First-principles data

At the LDA level, a bilayer of α-In2Se3-type Al2Se3 (fourfold side up) on α-In2Se3-type Al2Se3 (fourfold side down) in AbBcA BcAaB stacking (stacking written from the bottom layer up, anion sites capitalized) (remark: not checked against measurements) shows a valence band maximum relative to the vacuum above of -4.782 eV and a conduction band minimum relative to the vacuum above of -3.374 eV. At the r2SCAN+rVV10 level, CuAlP2Se6 monolayer, CuInP2S6 structure type (upward dipole, relaxed starting from a polar structure) (remark: not checked against measurements; another form is lower than the polar one) shows a valence band maximum relative to the vacuum above (at K) of -5.537 eV and a conduction band minimum relative to the vacuum above (at Γ) of -3.760 eV. At the HSE06 on r2SCAN+rVV10 geometries level, a bilayer of MoSiGeN4 (N-Si-N-Mo-N-Ge-N from the bottom) on WSi2N4 in AbBcBbA BcCaCcB stacking (sites lettered from the bottom, anions in capitals, strained to a common lattice) (remark: not checked against measurements) shows a valence band maximum relative to the vacuum above (at Γ) of -5.906 eV, a share of the valence band maximum on layer 1 from the bottom of 99 %, a share of the valence band maximum on layer 2 from the bottom of 1 %, a conduction band minimum relative to the vacuum above (at K) of -4.218 eV, a share of the conduction band minimum on layer 1 from the bottom of 0.00 % and a share of the conduction band minimum on layer 2 from the bottom of 100 %. At the r2SCAN+rVV10 level, a parallel bilayer of H-WTe2 on SnS2 in AbC AbA stacking (sites lettered from the bottom, anions in capitals, strained to a common lattice) (remark: not checked against measurements; rough, as the gap is nearly or fully closed) shows a valence band maximum relative to the vacuum above (at K) of -4.943 eV, a share of the valence band maximum on layer 1 from the bottom of 0.00 %, a share of the valence band maximum on layer 2 from the bottom of 100 %, a conduction band minimum relative to the vacuum above (at M) of -4.898 eV, a share of the conduction band minimum on layer 1 from the bottom of 94 % and a share of the conduction band minimum on layer 2 from the bottom of 6 %. According to r2SCAN+rVV10, AbC/AbC-stacked SnSSe over SnS2 (S, Sn and Se planes from the bottom up) (site order bottom to top, uppercase = anion, coherently strained layers) (remark: not checked against measurements) has a valence band maximum relative to the vacuum above (at Γ) of -6.233 eV, a share of the valence band maximum on layer 1 from the bottom of 0.00 %, a share of the valence band maximum on layer 2 from the bottom of 100 %, a conduction band minimum relative to the vacuum above (at M) of -5.016 eV, a share of the conduction band minimum on layer 1 from the bottom of 27 % and a share of the conduction band minimum on layer 2 from the bottom of 73 %. At the rev-vdW-DF2 with spin-orbit coupling level, an antiparallel bilayer of GaSe-type AlS on GaS in AbbA CbbC stacking (site order bottom to top, uppercase = anion, coherently strained layers) (remark: not checked against measurements) shows a valence band maximum relative to the vacuum above (at 0.20 of the way from Γ to K) of -6.147 eV, a share of the valence band maximum on layer 1 from the bottom of 57 %, a share of the valence band maximum on layer 2 from the bottom of 43 %, a conduction band minimum relative to the vacuum above (at M) of -4.333 eV, a share of the conduction band minimum on layer 1 from the bottom of 10 % and a share of the conduction band minimum on layer 2 from the bottom of 90 %. At the rev-vdW-DF2 level, a van der Waals stack of two oppositely oriented MgCl2 monolayers in the AbC AcB arrangement (stacking written from the bottom layer up, anion sites capitalized) (remark: not checked against measurements) shows a valence band maximum relative to the vacuum above of -8.321 eV and a conduction band minimum relative to the vacuum above of -2.563 eV. At the PBEsol with spin-orbit coupling level, 1L GaInSe3 (α-In2Se3 prototype, bottom→top Se-Ga-Se-In-Se) (polarization-flipped form with the fourfold metal on top, at the lattice of the polar form with the fourfold metal at the bottom) (remark: not checked against measurements) shows a valence band maximum relative to the vacuum above (at 0.38 of the way from Γ to M) of -5.179 eV and a conduction band minimum relative to the vacuum above (at Γ) of -4.121 eV.